DFT results

## bare α-Al2O3 (1-102) substrate, C atom (in C2H3O2; bonded to 3 H and C) of reacted acetic acid (split into C2H3O2 (on Al) and H (on O)), adsorption density 0.82 nm⁻²
r2SCAN+rVV10 results
remark: other products may be lower
carbon–hydrogen bond length: 1.09 Å
C-C bond distance: 1.49 Å
Δz above the uppermost heavy atom of the adsorbate-free surface: 3.2 Å

## Si/Ti-terminated Ti5Si3(0001) with one Si atom 2.6 Å below the surface replaced by Ga
rev-vdW-DF2 results
height of Ga relative to the top atomic plane of the clean surface: -2.57 Å
Ga displacement from the ideal lattice site: 0.01 Å
d_min(Ga–Ti): 2.61 Å
d_min(Ga–Si): 2.98 Å
Bader charge on Ga: -1.37 e
largest shift in a host atom's position: 0.05 Å